Computed values

Q: What does HSE06+D3 give for tetragonal Al2SiSe (space group I-42d)?
A: The magnetization M is 0.00 μB per atom.

Q: What does r²SCAN give for hexagonal TbHBr2 (space group P6_3/mmc)?
A: The cell volume per atom is 23.3 A^3/atom.

Q: What does r²SCAN+rVV10 give for tetragonal CaWO4 (calcium tungstate) (space group I4_1/a)?
A: The formation energy is -2.92 eV/atom.
Experimentally, it has a formation enthalpy of -381.5 kcal/mol (298 K, hydrogen reduction equilibrium).

Q: What does r²SCAN give for HfMoSi (space group Pnma)?
A: The ratio of the second-largest to the largest principal plasma energy is 0.95, the flat-surface absorptance averaged over the solar spectrum is 45 %, the visible light transmittance of a film 10 nm thick is 19 %, the plasmonic figure of merit −ε′/ε″ at 633 nm is 0.00, the 633 nm reflectivity is 51 % and the reflectivity difference ΔR between polarisations at λ = 633 nm is 3 points.

Q: What does perturbation theory (r²SCAN) give for tetragonal BaSe2S (space group P-42_1m)?
A: The electronic dielectric constant supplied to AMSET is 6.2.

Task: estimate the Boltzmann equation in r²SCAN+rVV10 result for tetragonal ordered Ga0.2Al0.8Sb (space group I-4) (temperature: 300).
Answer: orientation-averaged phonon thermal conductivity at 300 K from r²SCAN Boltzmann transport calculations 39.95 W m-1 K-1, r2SCAN BTE phonon thermal conductivity κph in the direction of poorest heat conduction at 300 K 38.66 W m-1 K-1, lattice thermal conductivity anisotropy ratio κ_max/κ_min at 300 K (BTE, r2SCAN) 1.05, mean phonon Γ/ω at 300 K (r2SCAN BTE) 0.37 % and relative coherence contribution to the lattice thermal conductivity at 300 K (BTE, r2SCAN) 0.23 %

Task: estimate the r²SCAN result for MnZn8 (space group I4/mmm).
Answer: calculated bandgap 0.00 eV

Task: estimate the HSE result for tetragonal ZnGaAlS4 (space group I-4).
Answer: calculated bandgap 4.03 eV

Q: What does r²SCAN give for monoclinic TiV2O4 (space group C2/m)?
A: The formation energy is -2.74 eV/atom.

Task: estimate the r²SCAN+rVV10 result for triclinic InSe3 (space group P1).
Answer: r2SCAN-BTE κl ∥ a at 300 K 2.05 W m-1 K-1, phonon thermal conductivity along b at 300 K from r²SCAN Boltzmann transport calculations 0.59 W m-1 K-1, c-axis lattice thermal conductivity at 300 K from the Boltzmann transport equation with r2SCAN 0.87 W m-1 K-1, phonon mean free path at 50% cumulative lattice thermal conductivity at 300 K (BTE, r2SCAN) 14.3 nm, relative weight of four-phonon processes in the scattering of heat-conducting phonons at 300 K (r2SCAN Boltzmann transport) 11.6 % and lattice thermal conductivity along the most conductive direction at 300 K (dispersion-corrected r2SCAN) 2.0 W m-1 K-1

Q: What does r²SCAN give for orthorhombic Sc2Os5B4 (space group Pbam)?
A: The K0 is 295 GPa.

Q: What does HSE give for beta-aluminum titanate (space group Cmcm)?
A: The Λ at κ_cum/κL = 0.5 (HSE06 phonon BTE, 300 K) is 103.7 nm and the HSE06-BTE ratio of four-phonon to total scattering for heat-conducting modes at T = 300 K is 9.8 %.

Task: estimate the Boltzmann equation in the hybrid HSE06 result for orthorhombic RuSi2 (space group Cmce).
Answer: fractional contribution of the wave-like channel to κph at T = 300 K (BTE, HSE06 force constants) 2.26 %, HSE06 Boltzmann-transport lattice thermal conductivity anisotropy (highest/lowest direction) at 300 K 1.13, lowest directional lattice thermal conductivity at 300 K from the Boltzmann transport equation with HSE06 20.95 W m-1 K-1, mean ratio of phonon linewidth to phonon frequency at 300 K from the Boltzmann equation with HSE06 force constants 0.37 %, direction-averaged lattice thermal conductivity κ_lat at 300 K from the HSE06 phonon BTE 22.26 W m-1 K-1 and average lattice thermal conductivity at 300 K for a grain size of 20 nm (HSE06) 6.6 W m-1 K-1

Q: What does r²SCAN give for tetragonal BaCdSbF (space group P4/nmm)?
A: The formation energy is -2.03 eV/atom.

Q: What does r²SCAN give for orthorhombic SrCu4Ag (space group Cmmm)?
A: The cell volume per atom is 16.8 A^3/atom.

Q: What does phonons alone in PBEsol, with the spins held in order, at 300 K give for cubic Mn3Co20B6 (space group Fm-3m)?
A: The electron-phonon resistivity ρe-ph at T = 300 K is 138.62 μΩ-cm.

Task: estimate the r²SCAN result for rhombohedral Mg2CdWO6 (space group R3).
Answer: optical dielectric constant 4.26, min. optical phonon freq. (Γ point) 108 cm^-1 and ω_max(Γ) with LO–TO splitting 815 cm^-1

Task: estimate the r²SCAN result for rhombohedral Ti5Al2CN2 (space group R-3m).
Answer: phonon mean free path at 50% cumulative lattice thermal conductivity at 300 K (BTE, r2SCAN) 44.4 nm and relative weight of four-phonon processes in the scattering of heat-conducting phonons at 300 K (r2SCAN Boltzmann transport) 10.0 %

Q: What does derived from AMSET without the carriers' screening of phonons (r²SCAN's bands fitted to HSE06's, with spin-orbit coupling), and from the phonons' Boltzmann equation (r²SCAN+rVV10) give for AgIn5Se8 (space group P-42m)?
A: The n-type zT_max at 600 K with κ_lat extrapolated from 300 K is 0.23.

Task: estimate the Boltzmann equation in the hybrid HSE06 result for monoclinic HfV2O6 (space group C2/m) (remark: without scattering by spins).
Answer: HSE06 Boltzmann-transport lattice thermal conductivity anisotropy (highest/lowest direction) at 300 K 1.72, lowest directional lattice thermal conductivity at 300 K from the Boltzmann transport equation with HSE06 5.90 W m-1 K-1 and directionally averaged HSE06 κL at 300 K 8.01 W m-1 K-1

Q: What does r²SCAN give for rhombohedral Mn2Ru4GaGe (space group R-3m)?
A: The formation energy is -0.36 eV/atom.

Q: What does LDA give for rhombohedral Ga2Hf5N3 (space group R-3m) (compare: mixture)?
A: The LDA equilibrium volume is 14.00 A^3/atom and the E_form calculated within the LDA is -1.486 eV/atom.

Q: What does r²SCAN give for the orthorhombic Hf3InN(021) surface (space group Cmcm)?
A: The surface energy σ is 2.02 J/m^2.

Q: What does r²SCAN+rVV10 give for the orthorhombic Sr2CdSbP(021) surface (space group Cmc2_1) (remark: may be polar)?
A: The surface energy σ is 0.84 J/m^2.